Crystal	Theory	Result
CoPt (001) (P4/mmm)/MgSe (100) (Fm-3m) interface	r2SCAN+rVV10	shortest nearest-neighbor distance across the interface 2.71 Å; interface dipole 1.60 eV
Nb3Sn (110) (Pm-3n)/BP (110) (F-43m) interface	r2SCAN+rVV10	shortest nearest-neighbor distance across the interface 2.24 Å; interface dipole -1.10 eV
Cr (110) (Im-3m)/CdS (110) (F-43m) interface	r2SCAN+rVV10	shortest nearest-neighbor distance across the interface 2.38 Å; interface dipole 0.53 eV
Mo2C (010) (Pbcn)/InGaZnO4 (11-20) (R3m) interface	r2SCAN+rVV10	shortest nearest-neighbor distance across the interface 2.06 Å; interface dipole 0.45 eV
W5Si3 (110) (I4/mcm)/BaF2 (110) (Fm-3m) interface	r2SCAN+rVV10	shortest nearest-neighbor distance across the interface 2.02 Å; interface dipole 2.36 eV
NbRh3 (110) (Pm-3m)/Al2O3 (100) (C2/m) interface	r2SCAN+rVV10	shortest nearest-neighbor distance across the interface 2.21 Å; interface dipole 0.51 eV
Pnma Ru2Si(001) on P63/m Si3N4(10-10)	r2SCAN+rVV10	shortest nearest-neighbor distance across the interface 1.84 Å; interface dipole -0.95 eV
TaSi2 (10-10) (P6_422)/LaInO3 (100) (Pnma) interface	r2SCAN+rVV10	shortest nearest-neighbor distance across the interface 1.68 Å; interface dipole 0.37 eV
P-3m1 CaZn2As2(0001) on Fd-3m C(110)	r2SCAN+rVV10	shortest nearest-neighbor distance across the interface 2.06 Å
CuBr (100) (F-43m)/C (100) (Fd-3m) interface	r2SCAN+rVV10	shortest nearest-neighbor distance across the interface 1.90 Å
YMg (100) (Pm-3m)/Ca2Sn (001) (Pnma) interface	r2SCAN+rVV10	shortest nearest-neighbor distance across the interface 3.08 Å; interface dipole 0.19 eV
WC (11-20) (P-6m2)/Ba3SiO5 (110) (I4/mcm) interface	r2SCAN+rVV10	shortest nearest-neighbor distance across the interface 1.88 Å; interface dipole 3.18 eV
YCu5 (0001) (P6/mmm)/GaF3 (0001) (R-3c) interface	r2SCAN+rVV10	shortest nearest-neighbor distance across the interface 2.20 Å; interface dipole -1.83 eV
LaRh2 (110) (Fd-3m)/CaTiO3 (100) (Pnma) interface	r2SCAN+rVV10	shortest nearest-neighbor distance across the interface 2.25 Å; interface dipole -0.28 eV
Ni2B (101) (I4/mcm)/InGaP2 (001) (P-4m2) [zincblende (100)] interface	r2SCAN+rVV10	shortest nearest-neighbor distance across the interface 2.10 Å; interface dipole 0.29 eV
ThIr5 (0001) (P6/mmm)/GaS (0001) (P6_3/mmc) interface	r2SCAN+rVV10	shortest nearest-neighbor distance across the interface 2.29 Å; interface dipole 0.84 eV